Compound  Symmetry  Functional  Remark  Formation energy [eV per atom]
Al5As4Sb  I-4m2  rSCAN  doubtful: it includes the strain energy of another functional's geometry  -0.5
Y2ZrAs3  I4/mmm  TPSS  doubtful: it includes the strain energy of another functional's geometry  -1.5